tetragonal Cu2ZnSnS4 (copper zinc tin sulfide) (space group I-42m, no. 121) by r2SCAN -> percentage change in lattice constant a for a volume change of 1% 0.33, percentage lattice strain Δc/c at 1% volume dilatation 0.34
Ca2Cr2O5 (space group Ima2) by r²SCAN+U -> percentage change in lattice constant a for a volume change of 1% 0.29, percent change in lattice parameter b per 1% change in volume 0.30, percentage lattice strain Δc/c at 1% volume dilatation 0.41
monoclinic Ag2O4SiZn (space group Pc, no. 7) by r2SCAN -> percentage change in lattice constant a for a volume change of 1% 0.17, percent change in lattice parameter b per 1% change in volume 0.65, percentage lattice strain Δc/c at 1% volume dilatation 0.24
Ba4Zr3O10 (space group I4/mmm) by r2SCAN -> percentage change in lattice constant a for a volume change of 1% 0.31, percentage lattice strain Δc/c at 1% volume dilatation 0.37